Simulation summary

WCo2Al3 [P4/mmm] by SCAN => density of states within about 0.2 eV of the Fermi level 0.513 states/eV per atom
LaIrCoO6 [P312] by BLYP => density of states within about 0.2 eV of the Fermi level 0.450 states/eV per atom, spin polarisation near the Fermi level 11.65 %, largest spin moment on one atom 1.083 μB
Co4Ni5Pt [Amm2], [100]–[001] shear strain: +5.4% by DFT (r2SCAN) => density of states within about 0.2 eV of the Fermi level 0.789 states/eV per atom, spin polarisation near the Fermi level -64.41 %, largest spin moment on one atom 2.026 μB, energy relative to the unstrained cell 13.84 meV/atom, shear stress 7.374 GPa
SnSb2Se2Te2 [I-4m2] by WC (remark: doubtful) => density of states within about 0.2 eV of the Fermi level 0.342 states/eV per atom
ZrIr7 [Fm-3m] by MS2 => density of states within about 0.2 eV of the Fermi level 0.723 states/eV per atom
KOsOBr4 [C2/m], ε_[001] = -0.8%, uniaxial by rev-vdW-DF2 => density of states within about 0.2 eV of the Fermi level 0.933 states/eV per atom
MgAg4Sn [F-43m] by DFT (r2SCAN) => density of states within about 0.2 eV of the Fermi level 0.161 states/eV per atom
Hf2ZrTiN4 [C2/m], -1.5% (100) biaxial strain by SCAN => density of states within about 0.2 eV of the Fermi level 0.348 states/eV per atom
ZrPd2CoSi4 [Pm] by OFR2 => density of states within about 0.2 eV of the Fermi level 0.380 states/eV per atom
LaPd6Bi [P4/mmm] by OFR2 => density of states within about 0.2 eV of the Fermi level 0.296 states/eV per atom
Ti4W5 [P-3m1], +2% (10-10) biaxial strain by DFT (r2SCAN) => density of states within about 0.2 eV of the Fermi level 1.295 states/eV per atom, energy relative to the unstrained cell 11.40 meV/atom, mean in-plane stress, positive in tension 4.848 GPa
Pt3Pd4Sn [C2/m] by r2SCAN+rVV10 => density of states within about 0.2 eV of the Fermi level 0.950 states/eV per atom
Bi2Te3-type In2Te3 [R-3m], [1-100]–[11-20] shear strain: +2.25% by r2SCAN+D3(BJ) => density of states within about 0.2 eV of the Fermi level 0.229 states/eV per atom, energy relative to the unstrained cell 1.166 meV/atom, shear stress 0.545 GPa
TiMo3 [Fm-3m], under biaxial strain of +3% in the (111) plane, other dimensions fixed by DFT-PBEsol => density of states within about 0.2 eV of the Fermi level 0.843 states/eV per atom, mean Fermi velocity 5.376 10⁵ m/s, energy relative to the unstrained cell 39.44 meV/atom, mean in-plane stress, positive in tension 13.38 GPa
CaNi2AlAs [I-4m2] by BEEF-vdW => density of states within about 0.2 eV of the Fermi level 0.580 states/eV per atom
VPd3 [Pm-3m], +0.5% biaxial strain in the (001) plane by WC => density of states within about 0.2 eV of the Fermi level 1.213 states/eV per atom, spin polarisation near the Fermi level 88.11 %, largest spin moment on one atom 1.357 μB
W2Ta2C3 [C2/m] by DFT-PBEsol => density of states within about 0.2 eV of the Fermi level 0.334 states/eV per atom, shear modulus (Hill average) 172.8 GPa, Young's modulus (Hill average) 438.4 GPa, Poisson's ratio (Hill average) 0.269, longitudinal speed of sound in a polycrystal 5.905 km/s, transverse speed of sound in a polycrystal 3.320 km/s
Ir2CuAl4 [R-3m] by BLYP => density of states within about 0.2 eV of the Fermi level 0.259 states/eV per atom
Y5NiSe4 [I4/m] by DFT (LDA) => density of states within about 0.2 eV of the Fermi level 0.698 states/eV per atom
MoRu5Si4 [P4/mmm] by PBEsol+SOC => density of states within about 0.2 eV of the Fermi level 0.310 states/eV per atom
Ga3Te4 [C2/m] by SCAN => density of states within about 0.2 eV of the Fermi level 0.233 states/eV per atom
ordered BaMg0.75Zn0.25 [P4/mmm], +2.4% (001) biaxial strain by TM => density of states within about 0.2 eV of the Fermi level 0.880 states/eV per atom
PdAl2 [Fm-3m], under biaxial strain of -1.5% in the (110) plane, other dimensions fixed by DFT-PBEsol => density of states within about 0.2 eV of the Fermi level 0.377 states/eV per atom, mean Fermi velocity 10.65 10⁵ m/s, energy relative to the unstrained cell 6.274 meV/atom, mean in-plane stress, positive in tension -4.210 GPa
GdCoGe3 [I4mm] by optB86b-vdW+U+SOC => density of states within about 0.2 eV of the Fermi level 0.324 states/eV per atom, largest spin moment on one atom 6.853 μB, largest orbital moment on one atom, in size 0.005 μB
Zr2TaSb [P4/mmm] by DFT-PBEsol => density of states within about 0.2 eV of the Fermi level 0.568 states/eV per atom, mean Fermi velocity 4.197 10⁵ m/s
Gd4PtHg2Ga [Pmmm], ε_[010] = -2.25%, uniaxial by DFT (r2SCAN) => density of states within about 0.2 eV of the Fermi level 0.732 states/eV per atom, spin polarisation near the Fermi level 21.11 %, largest spin moment on one atom 7.215 μB, energy relative to the unstrained cell 1.238 meV/atom, uniaxial stress, positive in tension -0.821 GPa
W4Mn3 [R-3m], on the lattice of W4Mo3 by hybrid DFT (HSE06) => density of states within about 0.2 eV of the Fermi level 0.436 states/eV per atom, spin polarisation near the Fermi level -11.12 %, largest spin moment on one atom 4.126 μB
Zr2NbB6 [R-3m] by DFT (r2SCAN) => density of states within about 0.2 eV of the Fermi level 0.198 states/eV per atom
HfSnSe2Te2 [Cm] by vdW-DF-cx => density of states within about 0.2 eV of the Fermi level 0.253 states/eV per atom
SrMgLi2Ga2 [P-3m1] by DFT (r2SCAN) => density of states within about 0.2 eV of the Fermi level 0.430 states/eV per atom
PdCo2Pt5Ni2 [P2/m] by vdW-DF2 => density of states within about 0.2 eV of the Fermi level 1.212 states/eV per atom, spin polarisation near the Fermi level -44.85 %, largest spin moment on one atom 1.814 μB
VPt2SSe5 [Cm] by rev-vdW-DF2 => density of states within about 0.2 eV of the Fermi level 0.330 states/eV per atom, spin polarisation near the Fermi level 64.52 %, largest spin moment on one atom 1.139 μB